| Formula | Space group | Method | Remark | Maximum on-site magnetic moment [Bohr magnetons] | Magnetization [T] | Energy change from FM to the most stable non-FM ordering [meV per magnetic atom] |
|---|---|---|---|---|---|---|
| Pr2NiO4 | I4/mmm | r2SCAN+U | 4f moments left out | 1.59 | 0.00 | -147 |